DFT results

| formula | case | functional | remark | result |
|---|---|---|---|---|
| CH3OH* dissociation to CH2OH* + H* on (CH3)3CN/Mo(321) with 3.0 (CH3)3CN species/nm² | 1.67 nm² cell | r2SCAN+rVV10//rev-vdW-DF2 | the same calculation in rev-vdW-DF2 missed its lab check on clean surfaces' barriers; the layer has a lower arrangement that the search missed; the layer rearranges into a higher form than its reference, and a lower one may exist; the search may have missed a lower arrangement of the layer; any barrier to entering the layer is left out | energy of the transition state relative to the gas-phase reactant -0.13 eV |
| splitting of surface-bound RuF5 into adsorbed RuF4 and one fluorine adatom on the aluminum-terminated (100) face of RuAl precovered with 14.9 hydrogen atoms per square nanometer | 1.07 nm² cell | rev-vdW-DF2 | this method missed its lab check on clean surfaces' barriers; the layer rearranges into a higher form than its reference, and a lower one may exist; any barrier to entering the layer is left out | energy of the transition state relative to the gas-phase reactant -8.55 eV |
| the reaction H2* → 2 H* on Si-terminated C54-TiSi2(111) precovered with 17.6 H per nm² | 1.36 nm² cell | r2SCAN+rVV10//rev-vdW-DF2 | the same calculation in rev-vdW-DF2 missed its lab check on clean surfaces' barriers; the layer has a lower arrangement that the search missed; the barrier may be too high, as the path starts above the reactants' lowest state; the surface itself rearranges; the layer rearranges into a higher form than its reference, and a lower one may exist; the search may have missed a lower arrangement of the layer; may include a further rebuilding of the surface; DFT didn't follow the whole path | energy of the transition state relative to the gas-phase reactant 0.52 eV |
| splitting of surface-bound MoO2Br2 into adsorbed MoO2Br and one bromine adatom on the silicon-terminated (110) face of Mo3Si precovered with 5.9 iodine atoms per square nanometer | 1.35 nm² cell | RPBE//rev-vdW-DF2 | the barrier may be far too high, as the path may not begin at the reactant's lowest pose; the layer rearranges into a higher form than its reference, and a lower one may exist; only an estimate, as no saddle converged | energy of the transition state relative to the gas-phase reactant 2.15 eV; energy of the transition state less that on the clean surface, both relative to the gas 3.21 eV |